| Compound | Space group | Case | Functional | Remark | E_surf [J m-2] |
|---|---|---|---|---|---|
| (10-10) Fe3As surface | P63/mmc | 13.0 Å thick film | mBEEF | doubtful: it includes the strain energy of another functional's geometry | 0.78 |